Simulation summary

According to r2SCAN, cubic IrPTe in #198 has a field gradient Vzz (P) of 7.49 ×10²¹ V/m², a field gradient's asymmetry (P) of 0.00, a field gradient Vzz (Te) of 19.8 ×10²¹ V/m² and a field gradient's asymmetry (Te) of 0.00.

According to r²SCAN+U, rhombohedral Ba2CoLa2O12W2 in #166 has a mean electron mass of 2.10 electron masses.